1. ordered Mg₀.₅Zn₀.₅SiO₃ in C2/c, applied [100]–[010] shear of +2.25%: r²SCAN energy relative to the unstrained cell 1.153 meV/atom, shear stress 1.508 GPa